Simulation summary

We ran r²SCAN on Co2ZnIn5 in Pnnm, orthorhombic and found that its magnetic moment per atom is 0.12 μB/atom.
We ran HSE06 on CsKMg2F6 in Fm-3m, cubic and found that its calculated E_g (direct) is 8.97 eV.
We ran r²SCAN on CaFe4B4 in P42/n, tetragonal and found that its atomic volume is 10.6 Å3/atom.
We ran r2SCAN+U on K3CrO4 (potassium hypochromate) in Pnma, orthorhombic (remark: the magnetic order is undecided) and found that its largest atomic magnetic moment is 0.77 Bohr magnetons, its saturation magnetic polarisation J_s is 0.00 T and its energy of the lowest non-ferromagnetic order relative to the ferromagnetic state is 0.0 meV per magnetic atom.
We ran r²SCAN on TaC (tantalum monocarbide) in P63/mmc, hexagonal and found that its ρ is 13.68 g cm⁻³, its cohesive energy is 8.13 eV per atom and its N(E_F) is 0.338 per eV per atom. As measured, TaC (Fm-3m) has a density of 14.3 g/cm³ (298 K) and a cohesive energy of 391 kcal/mol.
We ran HSE06 on La2MgTiO6 in I4/m and found that its calculated band-gap energy is 4.92 eV.
When IrPt2B2 in P63/mmc, hexagonal is calculated with r²SCAN, the bulk modulus B is 253 GPa.
When S2F2 (disulfur difluoride) in C2, monoclinic is calculated with r2SCAN+D4, the atomic volume is 20.7 Å3/atom.